{"formula": "reaction Ni(iPr-amd)2* → Ni(CH3CH(CH3)NC(CH2)NCH(CH3)CH3)(iPr-amd)* + H* on Ni/Si-terminated NiSi(111) precovered with 2.6 H per nm²", "case": "1.54 nm² cell, iPr-amd: N,N'-diisopropylacetamidinate", "xc": "rev-vdW-DF2", "remark": "this method missed its lab check on clean surfaces' barriers; the layer rearranges into a higher form than its reference, and a lower one may exist; it binds differently on the clean surface", "difference in gas-referenced transition-state energy between the covered and clean surfaces (covered − clean) [eV]": 0.56}
{"formula": "In2O3 (amorphous)", "case": "O atom (bonded to 4 In; 3.31 Å from the defect) at interstitial H (charge +1; as a hydroxyl; nearest metals In at 2.5 Å, In at 2.5 Å, In at 2.6 Å, In at 2.7 Å and In at 2.8 Å)", "xc": "LAK on r2SCAN geometries", "remark": "such values missed their lab check; a learned potential made the glass", "¹⁷O C_Q [MHz]": -1.59}
{"formula": "CH3NH(a) → CH3(a) + NH(a) on the ruthenium (10-11) surface", "xc": "optB88-vdW//rev-vdW-DF2", "remark": "not checked against measurements", "surface reaction energy ΔE, each adsorbate in its own cell [eV]": -0.83}
{"formula": "amorphous In-Zn oxide (In:Zn = 2:1)", "case": "Zn atom (bonded to 4 O; 3.06 Å from the defect) at interstitial H (charge -1; as H on metal; nearest metals In at 1.8 Å, In at 2.1 Å, In at 2.7 Å, Zn at 3.1 Å and Zn at 3.4 Å)", "xc": "r²SCAN", "remark": "such values missed their lab check; a learned potential made the glass; usually not the lowest form at this charge", "⁶⁷Zn C_Q [MHz]": 20.1, "asymmetry parameter of the nuclear quadrupole interaction": 0.78}